Calculated properties

Crystal; Space group; Method; Result
orthorhombic SrCa2Ga; Pnma, No. 62; DFT (r2SCAN); "absolute value of the nuclear quadrupole coupling constant of calcium 2.79 MHz; frequency of the uppermost Ca NQR line 0.588 MHz; EFG Vzz (Ga) -5.04 ×10²¹ V/m²; gallium electric field gradient (EFG) asymmetry parameter 0.70; absolute value of the nuclear quadrupole coupling constant of gallium 20.9 MHz; frequency of the uppermost Ga NQR line 11.3 MHz"
orthorhombic LaIrSn; Pnma, No. 62; DFT (r2SCAN); "absolute value of the nuclear quadrupole coupling constant of iridium 605 MHz; frequency of the uppermost Ir NQR line 304 MHz"
LaAu4Ga4; P42/nmc; DFT (r2SCAN); "absolute value of the nuclear quadrupole coupling constant of gold 116 MHz; frequency of the uppermost Au NQR line 61.5 MHz"
hexagonal Ba2NiAuAs2; P-6m2, No. 187; r2SCAN+rVV10; "absolute value of the nuclear quadrupole coupling constant of gold 600 MHz; frequency of the uppermost Au NQR line 300 MHz"
Sr2Ir3Ge; R-3m; DFT (r2SCAN); "absolute value of the nuclear quadrupole coupling constant of iridium 371 MHz; frequency of the uppermost Ir NQR line 187 MHz"
monoclinic CsAu(SO4)2; P2_1/c, No. 14; DFT (r2SCAN); "absolute value of the nuclear quadrupole coupling constant of gold 30.6 MHz; frequency of the uppermost Au NQR line 16.5 MHz"
tetragonal Zr2AuIn; I4/mmm, No. 139; DFT (r2SCAN); "absolute value of the nuclear quadrupole coupling constant of gold 223 MHz; frequency of the uppermost Au NQR line 112 MHz"
orthorhombic SrIrB; Cmce, No. 64; DFT (r2SCAN); "absolute value of the nuclear quadrupole coupling constant of iridium 1109 MHz; frequency of the uppermost Ir NQR line 559 MHz"
tetragonal LaIrGa2Al4; P4/mmm, No. 123; DFT (r2SCAN); "absolute value of the nuclear quadrupole coupling constant of iridium 148 MHz; frequency of the uppermost Ir NQR line 74.2 MHz"
orthorhombic Hf3NiIr2ZnAl2; Amm2, No. 38; DFT (r2SCAN); "absolute value of the nuclear quadrupole coupling constant of iridium 763 MHz; frequency of the uppermost Ir NQR line 382 MHz"
Cs2OsF6; I4/mmm; DFT (r2SCAN); "absolute value of the nuclear quadrupole coupling constant of osmium 784 MHz; frequency of the uppermost Os NQR line 392 MHz"
orthorhombic CaAuScTe3; Cmcm, No. 63; r2SCAN+rVV10; "absolute value of the nuclear quadrupole coupling constant of gold 112 MHz; frequency of the uppermost Au NQR line 58.1 MHz"
trigonal SrHgZnF6; P-31c, No. 163; DFT (r2SCAN); "absolute value of the nuclear quadrupole coupling constant of mercury 111 MHz; frequency of the uppermost Hg NQR line 55.6 MHz"
trigonal ZnIrAsO6; P-31c, No. 163; DFT (r2SCAN); "absolute value of the nuclear quadrupole coupling constant of iridium 112 MHz; frequency of the uppermost Ir NQR line 56.1 MHz"
tetragonal BaIr4Ge6; I-42m, No. 121; DFT (r2SCAN); "absolute value of the nuclear quadrupole coupling constant of iridium 255 MHz; frequency of the uppermost Ir NQR line 129 MHz"
tetragonal BaAu2F12; P-4m2, No. 115; r2SCAN+rVV10; "absolute value of the nuclear quadrupole coupling constant of gold 68.8 MHz; frequency of the uppermost Au NQR line 34.9 MHz"
orthorhombic MnCu4Au; Pmmm, No. 47; DFT (r2SCAN); "absolute value of the nuclear quadrupole coupling constant of gold 131 MHz; frequency of the uppermost Au NQR line 75.4 MHz"
triclinic RbHg2InF8; P-1, No. 2; DFT (r2SCAN); "absolute value of the nuclear quadrupole coupling constant of mercury 310 MHz; frequency of the uppermost Hg NQR line 174 MHz"
tetragonal ScAuP2; P4/nmm, No. 129; DFT (r2SCAN); "absolute value of the nuclear quadrupole coupling constant of gold 179 MHz; frequency of the uppermost Au NQR line 89.4 MHz"
monoclinic SrY3Ir; P2_1/m, No. 11; DFT (r2SCAN); "absolute value of the nuclear quadrupole coupling constant of iridium 485 MHz; frequency of the uppermost Ir NQR line 249 MHz"
tetragonal Mg2IrBi; P4/mmm, No. 123; DFT (r2SCAN); "absolute value of the nuclear quadrupole coupling constant of iridium 401 MHz; frequency of the uppermost Ir NQR line 201 MHz"
orthorhombic Ca2CoIrN2; Pmmm, No. 47; DFT (r2SCAN); "absolute value of the nuclear quadrupole coupling constant of cobalt 13.0 MHz; EFG Vzz (Ir) -57.9 ×10²¹ V/m²; iridium electric field gradient (EFG) asymmetry parameter 0.03; absolute value of the nuclear quadrupole coupling constant of iridium 1142 MHz; frequency of the uppermost Ir NQR line 571 MHz"
rhombohedral LiPuNS; R-3m, No. 166; DFT (r2SCAN); "absolute value of the nuclear quadrupole coupling constant of nitrogen 0.307 MHz; frequency of the uppermost N NQR line 0.255 MHz; EFG Vzz (S) 2.44 ×10²¹ V/m²; sulfur electric field gradient (EFG) asymmetry parameter 0.24; absolute value of the nuclear quadrupole coupling constant of sulfur 4.09 MHz; frequency of the uppermost S NQR line 2.07 MHz"
orthorhombic SrIr2B2; Fddd, No. 70; DFT (r2SCAN); "absolute value of the nuclear quadrupole coupling constant of iridium 658 MHz; frequency of the uppermost Ir NQR line 331 MHz"
PdAu2Zn3; P4/mmm; DFT (r2SCAN); "absolute value of the nuclear quadrupole coupling constant of gold 24.6 MHz; frequency of the uppermost Au NQR line 12.3 MHz"
monoclinic Ba2Au2HgH6; C2/m, No. 12; DFT (r2SCAN); "absolute value of the nuclear quadrupole coupling constant of gold 942 MHz; frequency of the uppermost Au NQR line 512 MHz; EFG Vzz (Hg) -6.09 ×10²¹ V/m²; mercury electric field gradient (EFG) asymmetry parameter 0.46; absolute value of the nuclear quadrupole coupling constant of mercury 57.0 MHz; frequency of the uppermost Hg NQR line 29.5 MHz"
TiIrPt2; P4/mmm; DFT (r2SCAN); "absolute value of the nuclear quadrupole coupling constant of iridium 118 MHz; frequency of the uppermost Ir NQR line 59.1 MHz; EFG Vzz (Pt) 5.22 ×10²¹ V/m²; platinum electric field gradient (EFG) asymmetry parameter 0.41"
hexagonal MgAu2Zn; P6_3/mmc, No. 194; DFT (r2SCAN); "absolute value of the nuclear quadrupole coupling constant of gold 160 MHz; frequency of the uppermost Au NQR line 80.0 MHz"
MgMn2Au4Al; P4/mmm; DFT (r2SCAN); "absolute value of the nuclear quadrupole coupling constant of gold 31.0 MHz; frequency of the uppermost Au NQR line 17.1 MHz"
hexagonal Ti3IrPtIn3; P-6, No. 174; DFT (r2SCAN); "absolute value of the nuclear quadrupole coupling constant of iridium 247 MHz; frequency of the uppermost Ir NQR line 130 MHz; EFG Vzz (Pt) 8.43 ×10²¹ V/m²; platinum electric field gradient (EFG) asymmetry parameter 0.24"
quasi-skutterudite Sr3Ir4Sn13; -; DFT (r2SCAN); "absolute value of the nuclear quadrupole coupling constant of iridium 118 MHz; frequency of the uppermost Ir NQR line 59.1 MHz"
cubic Ba3Ir4In4; I-43m, No. 217; DFT (r2SCAN); "absolute value of the nuclear quadrupole coupling constant of iridium 252 MHz; frequency of the uppermost Ir NQR line 126 MHz"